At the DFT (PBEsol) level, ScAgCu2F8 (I-4) (+1.2% biaxial strain in the (001) plane) shows a V/N of 12.2 A^3/atom.
According to r2SCAN+rVV10, Lu3Ni2Pd (P4/mmm) has an electronic density of states near the Fermi level (within about 0.2 eV) of 0.531 states/eV per atom.
According to DFT (r2SCAN), RuCrP2 (Pmc21) has a V/N of 12.7 A^3/atom.
At the hybrid DFT (HSE06) level, AlNOZn (Pmc2_1) shows a computed Eg (direct) of 3.855 eV.
At the DFT (PBEsol) level, Hf5Mg5MnZr (Imm2) shows a formation energy per atom of 0.14 eV atom⁻¹.
At the DFT (PBEsol) level, BaSeI (Immm) shows a V/N of 39.6 A^3/atom.
According to hybrid DFT (HSE06), Cu2SY2 (P-6m2) has an electronic density of states near the Fermi level (within about 0.2 eV) of 0.404 states/eV per atom.
According to hybrid DFT (HSE06), Mg3O8Si2Sn (C2/m) (+2% biaxial strain in the (100) plane, other dimensions held) has a computed VBM–CBM gap of 3.26 eV.
According to G0W0+BSE, C8H18N2O4 (C2/m) (at 4 GPa) has a ground-state direct-exciton binding energy of 2.856 eV and a refractive index n at 589 nm with electron-hole interaction of 1.681.
According to MEAM (force field), FeMnNi2 (Pmmm) (+1.5% uniaxial strain along [001]) (remark: not the ground state) has a V/N of 11.7 A^3/atom.
At the MACE-MPA-0 (machine-learned potential) level, TiRh2Al5 (P2/m) shows a formation energy per atom of -0.54 eV atom⁻¹.
At the DFT (PBEsol) level, Mn3O8SbZn2 (R-3m) (remark: not the ground state) shows a V/N of 11.5 A^3/atom.
At the r2SCAN+SOC level, Au2GdLi (Fm-3m) shows a net spin moment of 1.87 μB/atom.
According to rSCAN, fluorite-type tin(IV) oxide (Fm-3m) has a computed VBM–CBM gap of 0.79 eV. In experiments on SnO2 (tetragonal, P42/mnm), the band gap is 3.6 eV.
At the DFT (r2SCAN) level, AgF3Li2 (P-3m1) (at 3 GPa) shows a median energy of optical excitations of 9.981 eV.
According to GAM, bismuth nickel oxide (R3c) (-1% uniaxial strain along [0001]) has an elastic strain energy of 0.509 meV atom⁻¹ and an axial stress under uniaxial loading (tensile positive) of -1.033 GPa.